DFT results

We ran r²SCAN+rVV10 on CuInSiTe₄ (space group I-4, No. 82) and found that its ΔHf is -0.22 eV/atom. When post-perovskite Fe2O3 (space group Cmcm) is calculated with r²SCAN+U, the ΔHf is -1.53 eV/atom. When Fe2O3 (hematite, R-3c) is measured, the formation enthalpy is -196.5 kcal/mol (298 K). We ran r2SCAN meta-GGA on YPdSn2 (space group P4/nmm) and found that its ΔHf is -0.70 eV/atom. We ran r2SCAN meta-GGA on Ba₂AgGa₄Si₃ (space group P-4m2, No. 115) and found that its ΔHf is -0.31 eV/atom. When CaCe₃V₄O₁₆ (space group P-4m2, No. 115) is calculated with r²SCAN+U, the ΔHf is -3.12 eV/atom. When Na₂PbUBr₈ (space group P2/m, No. 10) is calculated with r²SCAN+U, the ΔHf is -1.52 eV/atom. We ran r²SCAN+rVV10 on Na₃I₂Cl (space group Immm, No. 71) and found that its ΔHf is -1.66 eV/atom. We ran r2SCAN meta-GGA on Ca2Pd3ZnSi4 (space group P-4m2) and found that its ΔHf is -0.66 eV/atom. We ran r2SCAN meta-GGA on Ti₄AgBi (space group Cmmm, No. 65) and found that its ΔHf is -0.09 eV/atom. We ran r²SCAN+rVV10 on Cs₃Pb₂I₇ (space group I4/mmm, No. 139) and found that its ΔHf is -1.25 eV/atom. We ran r²SCAN+rVV10 on RbTa₂Se₄ (space group C2/m, No. 12) and found that its ΔHf is -1.05 eV/atom. When CuW₂Cl₁₀ (space group P-1, No. 2) is calculated with r²SCAN+U+rVV10, the ΔHf is -0.93 eV/atom.